Calculated properties

1. (CH₃)₃CNH₂ on Ru(0001) in the presence of preadsorbed EtCp (1.9 ligands/nm²), 1.59 nm² surface supercell: rev-vdW-DF2 net charge of the adsorbed species by Bader analysis 0.06 e, adsorbate-induced work function change -0.39 eV, maximum harmonic vibrational wavenumber of the adsorbate 3321 1/cm